First-principles data

compound, symmetry, theory, result
BaCaSi, Pnma, r2SCAN, formation energy from the elements -0.53 eV atom⁻¹
CsI4LiMg, I222, r2SCAN+rVV10, mean atomic volume 43.2 Å³ per atom